Compound	Functional	Remark	Result
single Mo adatom at a close-packed step on the Rh(100) surface	DFT-PBEsol	-	shortest distance to an Rh atom at the bottom of the step 2.41 Å; atoms-in-molecules (Bader) charge at the step foot 0.79 e; magnitude of the Hirshfeld-partitioned spin moment at the step foot 0.00 μB
adsorbed Cu monomer on a pseudomorphic Rh double layer on Ir(111)	DFT-PBEsol	the added element's arrangement is assumed	adatom–Rh bond length (shortest) at the most stable site 2.47 Å; vertical adatom height in the most favourable adsorption site, referenced to the clean surface's outermost atom 1.88 Å; net Bader charge at the lowest-energy adsorption site 0.17 e; abs(μ_spin) on the adatom (Hirshfeld, lowest site) 0.00 μB; ΔE(hcp − fcc) 0.010 eV